Computed values

When the band of the bend of OH bonded to Si (mixed with the Si-O stretch of OH bonded to Si; motion of the slab's own bonds; the lower in wavenumber of 2 such; 4 modes per cell) at the reacting site before the step O-MoOCl3* + H2O → O-MoOCl2(OH)* + HCl (earlier: MoOCl4 binds at O-H and loses Cl as HCl) on α-cristobalite SiO2(101) with 4.9 single silanols per nm² (1.6 nm² cell) is calculated with r2SCAN+rVV10 (remark: not checked against measurements), the infrared intensity I⊥ (per cell, field perpendicular to the surface plane) is 200 km/mol.